Simulation summary

* PrRu3C2 (P6/mmm): r²SCAN net magnetic moment 0.35 μB per atom
* CsRbAu₂Se₂(010) surface (Amm2), d_slab = 14.3 Å: GGA-PBE surface energy 0.13 J/m²
* AlN(112̄0) surface, d_slab = 9.4 Å: HSE ionization potential 6.68 eV [lab value: AlN (P63mc): ionisation energy 9.5 eV (air-exposed epitaxial film, unchanged after sputter and anneal, synchrotron ARUPS)]
* Cu₂CdGeTe₄ (C2), arsenic at the tellurium position (As_Te) (site 1 of 2), +0.75% biaxial strain in the (110) plane, 1/20 doping: PBE+rVV10L (remark: doubtful: it includes the strain energy of another functional's geometry) substitution energy 0.68 eV
* TaVMo₈Ge₃Si₃ (C2): r2SCAN+rVV10 density of states within about 0.4 eV of the Fermi level 0.609 states/eV per atom
* Y₂Ni₂BiSb (R3m): PET-OMat-S (machine-learned potential) formation energy -0.78 eV per atom
* Ga2AlN3 (P63mc), neutral N vacancy (next to 3 Al and 1 Ga), 48-atom cell: GGA-PBE mean outward shift of the defect site's first shell of neighbours -0.027 Å, largest shift of a host atom 0.165 Å
* GeBiSbTe₄, gold at the germanium position (Au_Ge) in a sheet, 1/4 substitution: GGA-PBE (remark: doubtful) work function 4.99 eV